{"formula": "diffusion of the interstitial H along the Σ5 (310)[001] symmetric tilt grain boundary in CsCl-type NiAl", "xc": "r2SCAN", "remark": "not checked against measurements", "segregation energy relative to the same defect in bulk NiAl (negative = favourable) [eV]": -0.80}
{"formula": "diffusion of the Al vacancy along the coincidence interface of NiAl(110) with two sheets of graphene", "case": "9 surface cells on 20 of graphene, rotated 30°, with graphene strained by 0.8% and -1.2%", "xc": "RPBE+D4", "remark": "the same calculation in r2SCAN missed its lab check; an idealized interface", "segregation energy relative to the same defect in bulk NiAl (negative = favourable) [eV]": 0.11}